First-principles data

AlAuIrZr in #216
functional: DFT (r2SCAN)
E_f: -0.7 eV per atom

Al3Fe4Si in #123
functional: DFT (r2SCAN)
remark: doubtful: it relaxed to a cell whose proportions differ from the given one's by over 8%
E_f: -0.2 eV per atom